Calculated properties

[LDA] Sc3SnCN in #164, O substituting for N, 1 out of 6 (remark: doubtful: it includes the strain energy of another functional's geometry): substitution energy = -2.15 eV
[LAK] TaTiMoAl8Ni in P3m1: electronic density of states near the Fermi level (within about 0.4 eV) = 0.371 states/eV per atom
[LDA] Ca2PdAu, (010) film, about 9 Å thick (on the ordered crystal's own axes), with Zn for the outermost Au: workfunction = 2.60 eV
[PBEsol] Sc4SnN2S in #187: electronic density of states near the Fermi level (within about 0.4 eV) = 0.341 states/eV per atom